DFT results

Within LAK on r²SCAN geometries, a Zn atom (bonded to 5 O; 2.71 Å from the defect) at interstitial H (charge -1; as H on metal; nearest metals Zn at 1.7 Å, Ga at 1.8 Å, Zn at 2.7 Å, Ga at 2.9 Å and Zn at 3.0 Å) in am-InGaZnO₄ (remark: such values missed their lab check; a learned potential made the glass; usually not the lowest form at this charge; the sign means little, as η is near 1) is found to have a C_Q(⁶⁷Zn) of -19.0 MHz.
Within HSE06 on r²SCAN geometries, a Zn atom (bonded to 4 O; 3.49 Å from the defect) at interstitial H (charge +1; as a hydroxyl; nearest metals Ga at 2.4 Å, Ga at 2.4 Å, Ga at 2.7 Å, Ga at 2.8 Å and Ga at 3.2 Å) in amorphous In-Ga-Zn oxide (In:Ga:Zn = 1:2:1) (remark: such values missed their lab check; a learned potential made the glass; includes a lasting rearrangement of the glass) is found to have a C_Q(⁶⁷Zn) of 27.9 MHz.
Within r2SCAN meta-GGA, a Zn atom (bonded to 4 O at 1.88 to 2.23 Å) in amorphous ternary oxide containing gallium and zinc in a mole ratio of 1 to 5 (pristine structure from quench run 2) (remark: such values missed their lab check; a learned potential made the glass) is found to have a C_Q(⁶⁷Zn) of -30.4 MHz and a quadrupolar asymmetry parameter η_Q of 0.56.
A Zn atom (bonded to 4 O at 1.87 to 2.05 Å) in amorphous In-Ga-Zn oxide (In:Ga:Zn = 3:1:2) (defect-free, quenched sample 5) was studied in r2SCAN meta-GGA (remark: such values missed their lab check; a learned potential made the glass), where its C_Q(⁶⁷Zn) equals -27.6 MHz and its quadrupolar asymmetry parameter η_Q equals 0.37.
A Zn atom (bonded to 4 O; 3.88 Å from the defect) at interstitial H (charge -1; as H on metal; nearest metals Zn at 1.7 Å, Zn at 1.7 Å, In at 2.8 Å, Ga at 3.0 Å and Zn at 3.4 Å) in amorphous InGaZnO_x (In/Ga/Zn molar ratio 1/1/4) was studied in LAK on r²SCAN geometries (remark: such values missed their lab check; a learned potential made the glass; usually not the lowest form at this charge; the sign means little, as η is near 1), where its C_Q(⁶⁷Zn) equals 20.2 MHz.
Within LAK on r²SCAN geometries, a Zn atom (bonded to 4 O; 3.38 Å from the defect) at interstitial H (charge -1; as H on metal; nearest metals In at 1.7 Å, In at 2.2 Å, Zn at 2.3 Å, Zn at 3.4 Å and In at 3.5 Å) in amorphous InGaZnO_x (In/Ga/Zn molar ratio 10/1/1) (remark: such values missed their lab check; a learned potential made the glass; usually not the lowest form at this charge; includes a lasting rearrangement of the glass; the sign means little, as η is near 1) is found to have a C_Q(⁶⁷Zn) of 21.2 MHz.
Within HSE06 on r²SCAN geometries, a Zn atom (bonded to 4 O; 3.40 Å from the defect) at an O vacancy holding two H (charge +2; as one H on metal and a hydroxyl; the missing O was bonded to 1 Ga and 3 Zn; nearest metals Ga at 1.9 Å, Zn at 1.9 Å, Zn at 2.1 Å, Zn at 2.8 Å and Zn at 3.3 Å) in amorphous ternary oxide containing gallium and zinc in a mole ratio of 1 to 2 (remark: such values missed their lab check; a learned potential made the glass) is found to have a C_Q(⁶⁷Zn) of -14.5 MHz.
Within HSE06 on r²SCAN geometries, a Zn atom (with a share of the trapped electrons; neighbours O at 2.00, 2.07 and 2.21 Å; nearest metal Zn at 2.58 Å; 1.59 Å from the defect) at an O vacancy (charge 0; the missing O was bonded to 1 Ga and 3 Zn; nearest metals Zn at 1.4 Å, Zn at 1.6 Å, Zn at 2.0 Å, Ga at 2.5 Å and Zn at 2.9 Å) in amorphous In-Ga-Zn oxide (In:Ga:Zn = 1:3:6) (remark: such values missed their lab check; a learned potential made the glass) is found to have a C_Q(⁶⁷Zn) of 22.3 MHz and a quadrupolar asymmetry parameter η_Q of 0.50.
Within HSE06 on r²SCAN geometries, a Zn atom (bonded to 4 O; to 5 O without the defect; 3.86 Å from the defect) at an O vacancy (charge +2; the missing O was bonded to 1 In, 1 Ga and 2 Zn; nearest metals Zn at 1.8 Å, In at 2.3 Å, Zn at 2.5 Å, Zn at 3.0 Å and Ga at 3.1 Å) in amorphous InGaZnO_x (In/Ga/Zn molar ratio 1/1/2) (remark: such values missed their lab check; a learned potential made the glass; includes a lasting rearrangement of the glass) is found to have a C_Q(⁶⁷Zn) of 19.7 MHz.
Within r2SCAN meta-GGA, a Zn atom (bonded to 4 O; 2.50 Å from the defect) at interstitial H (charge +1; as a hydroxyl; nearest metals Zn at 2.5 Å, In at 2.7 Å, Zn at 2.8 Å, Ga at 3.0 Å and Zn at 3.0 Å) in amorphous InGaZnO_x (In/Ga/Zn molar ratio 1/3/2) (remark: such values missed their lab check; a learned potential made the glass) is found to have a C_Q(⁶⁷Zn) of -17.2 MHz and a quadrupolar asymmetry parameter η_Q of 0.68.
A Zn atom (bonded to 4 O; 3.14 Å from the defect) at an O vacancy holding one H (charge -1; as H on metal; the missing O was bonded to 2 Ga and 2 Zn; nearest metals Ga at 1.5 Å, Ga at 1.6 Å, Zn at 1.9 Å, Zn at 2.4 Å and Zn at 2.9 Å) in amorphous ternary oxide containing gallium and zinc in a mole ratio of 1 to 1 was studied in HSE06 on r²SCAN geometries (remark: such values missed their lab check; a learned potential made the glass; metals trap two of the electrons, and in HSE06 such forms are almost never as stable as charge +1; the sign means little, as η is near 1), where its C_Q(⁶⁷Zn) equals -24.4 MHz.
Within LAK on r²SCAN geometries, a Zn atom (bonded to 4 O; 3.95 Å from the defect) at interstitial H (charge -1; as H on metal; nearest metals In at 1.9 Å, In at 1.9 Å, Zn at 3.5 Å, Zn at 3.5 Å and In at 3.6 Å) in amorphous InGaZnO_x (In/Ga/Zn molar ratio 4/2/3) (remark: such values missed their lab check; a learned potential made the glass; usually not the lowest form at this charge; includes a lasting rearrangement of the glass) is found to have a C_Q(⁶⁷Zn) of -24.5 MHz.
A Zn atom (bonded to 4 O; 2.07 Å from the defect) at an O vacancy (charge +2; the missing O was bonded to 3 In and 1 Zn; nearest metals Zn at 2.1 Å, In at 2.4 Å, In at 2.6 Å, In at 2.7 Å and Zn at 2.8 Å) in amorphous ternary oxide containing indium and zinc in a mole ratio of 1 to 1 was studied in HSE06 on r²SCAN geometries (remark: such values missed their lab check; a learned potential made the glass), where its C_Q(⁶⁷Zn) equals 19.9 MHz.
Within r2SCAN meta-GGA, a Zn atom (bonded to 4 O at 1.89 to 2.14 Å) in amorphous ternary oxide containing indium and zinc in a mole ratio of 1 to 3 (pristine structure from quench run 1) (remark: such values missed their lab check; a learned potential made the glass) is found to have a C_Q(⁶⁷Zn) of -23.9 MHz and a quadrupolar asymmetry parameter η_Q of 0.63.
Within r2SCAN meta-GGA, a Zn atom (bonded to 4 O; 4.00 Å from the defect) at an O vacancy (charge +2; the missing O was bonded to 3 In and 1 Zn; nearest metals In at 2.3 Å, Zn at 2.5 Å, In at 2.7 Å, In at 3.2 Å and In at 3.3 Å) in amorphous ternary oxide containing indium and zinc in a mole ratio of 1 to 2 (remark: such values missed their lab check; a learned potential made the glass; the sign means little, as η is near 1) is found to have a C_Q(⁶⁷Zn) of 17.7 MHz and a quadrupolar asymmetry parameter η_Q of 0.94.